[HSE06] a regular Zr-O bond near the interface of monoclinic ZrO2(001) on amorphous SiO2, 0.3 Å into the monoclinic ZrO2 from interface 1, total charge 0, reaction: Zr-O + H2 → Zr-H + H-O (remark: one path at one site in one model; not checked against measurements): EIS relative to neutral site + H2(g) = 0.08 eV, transition-state energy relative to the isolated neutral site and gas-phase H2 = 1.70 eV, energy change from the isolated neutral site and gaseous H2 to the final state = 1.11 eV
[r²SCAN ΔSCF on r²SCAN+rVV10 geometries] clean a-Al2O3 slab, surface Al atom (bonded to 5 O, and to F of the adsorbate; 0.9 Å below the adsorbate-free surface's top heavy atom) beside reacted WF6 (split into F5W (on Al and O) and F (on Al)), adsorbed at a surface density of 0.90 × 10¹⁴ per cm² (remark: its lab check passed, but had no case like this; one small patch, and a learned potential made the glass; its calibration, in a metal, may not carry over; other products may be lower): Al 2p3/2 BE (vs. E_vac of the adsorbate-free surface, one-point calibration to experiment) = 80.86 eV
[r²SCAN ΔSCF on r²SCAN+rVV10 geometries] clean β-Si3N4(10-10) slab, surface N atom (bonded to 3 Si; 2.0 Å below the adsorbate-free surface's top heavy atom) beside reacted GaMe3 (split into CH3Ga (on N) and 2 × CH3 (on Si)), adsorbed at a surface density of 0.76 × 10¹⁴ per cm² (remark: its lab check passed, but had no case like this; other products may be lower): N 1s BE (vs. E_vac of the adsorbate-free surface, one-point calibration to experiment) = 403.38 eV, ΔBE(N 1s) vs. the substrate peak = -0.13 eV, initial-state contribution to the N 1s core-level shift relative to the substrate peak = -0.10 eV, final-state component of the N 1s CLS (referenced to the substrate line) = -0.03 eV
[LDA] a bilayer of WSSe (S-W-Se from the bottom) on WSSe (Se-W-S from the bottom) sliding from AbA BcB to AbA CaC stacking, at +2% biaxial strain, sites lettered from the bottom, anions in capitals (remark: not checked against measurements; the LDA lacks long-range dispersion): interlayer binding energy = 12.87 meV/Å^2
[HSE06-D3(BJ) on r²SCAN+rVV10 geometries] HfSSe over ZrS2 (Se, Hf and S planes from the bottom up) under AbC AbC-to-AbC BcA sliding, stacking listed bottom to top, anions in uppercase, layers strained to a common in-plane lattice constant (remark: not checked against measurements): change in the electrostatic potential offset (upper vacuum plateau minus lower) = 19.3 mV, reversible 2D polarisation P⊥ (half the absolute change in perpendicular dipole moment per unit area) = 0.086 pC/m
[ωB97M-V//r²SCAN+rVV10] bulk AgCl (Fm-3m), etch reaction AgCl(s) + CO(g) → AgCl(CO)(g) (remark: only r2SCAN+rVV10 has a lab check's verdict): overall reaction energy per atom removed = 1.38 eV
[harmonic transition-state theory on RPBE//rev-vdW-DF2] elementary step MoOF4* → MoOF3* + F* on Al-covered Mo(110) with 14.3 preadsorbed Al atoms per nm², slab area 1.12 × 10⁻¹⁴ cm² per cell (remark: an adsorbed state may be short-lived; it may split as it lands; may be too fast, as any rise to the separated fragments isn't counted): log10(kf/s⁻¹) at 200 °C = 11.7, log10(kf/s⁻¹) at 300 °C = 11.9, log10(kf/s⁻¹) at 400 °C = 12.0
[ωB97X-D3(BJ)] intermediate in the gas-phase ligand metathesis Pt(CH2CHCH2)2 + GeH4 → PtH(CH2CHCH2) + GeH3CH2CHCH2, S = 0, has the new Pt–H bond and the Pt–C bond to be cleaved, lacks the other reacting bonds: platinum–carbon distance for the bond that the reaction cleaves = 2.17 angstrom, platinum-carbon bond order from Mayer analysis for the bond that the reaction breaks = 1.52, germanium–hydrogen distance for the bond that the reaction cleaves = 2.56 angstrom, germanium-hydrogen bond order from Mayer analysis for the bond that the reaction breaks = 0.11, r_Pt–H (bond formed during the reaction) = 1.58 angstrom, MBO(Pt–H) for the bond formed during the reaction = 0.79
[DD-r²SCAN] monoclinic HfO2, Sr substitutional on Hf adjacent to an interstitial Li atom, μ_tot(q = 0) = 1 μB, μ_tot(q = -1) = 0 μB, q = -1 in a metastable atomic configuration (remark: one charge is never the lowest (negative U); the host also self-traps holes; such values missed their lab check): vertical photoionisation energy for hole release from charge state 0 = 3.13 eV
[ωB97M-V/SMD//B3LYP-D4] oxidation of the Si-Si bond in the silicon cluster model SiH(SiH3)2-SiH3 by H2O2 in aqueous solution, 1 further explicit water, etchant at 1 mol/L, an alternative to the lowest path found, one-step oxidation (remark: this method missed its lab check): ΔG‡ at 25 °C (maximum rise in G from the reactants or any prior minimum) = 148.0 kJ/mol
[r²SCAN] Si vacancy with added 3 H near the interface of Si3N4 on Si(001), located in Si, interface 1 at a distance of 3.8 Å (remark: one site in one model; shallow levels aren't counted): ground-state charge state in the p-type limit (EF at the Si VBM) = 1 e, stable defect charge at the n-type limit of the Si gap (EF = E_CBM) = -1 e
[optB88-vdW on rev-vdW-DF2 geometries] bare monoclinic ZrO2(001) substrate, ordered monolayer of the sulfonic acid C10H5F17O3S (R-SO3H → RSO3* + H*, R = 1H,1H,2H,2H-perfluorodecyl, H* on a surface anion), 1.86 molecules/nm², 1 per cell (remark: not checked against measurements; the surface may rebuild to a lower form; includes a rearrangement of the surface): reaction energy per molecule relative to the uncoated surface and gas-phase molecules (negative = favorable) = -4.03 eV